DFT results

wurtzite AlN (space group P63mc), interstitial Co, charge +1, 2 unpaired electrons / HSE06 / d_Co–N (3 nearest N) 2.07 Å / radial force constant k$_{r}$ between Co and each of its 3 nearest N neighbours 7.4 eV/Å² / d_Co–Al (3 nearest Al) 2.20 Å / radial force constant k$_{r}$ between Co and each of its 3 nearest Al neighbours 9.5 eV/Å² / Co–N distance (4th to 6th nearest N atoms) 2.33 Å / k$_{stretch}$(Co–N) for the 4th–6th nearest N 1.0 eV/Å²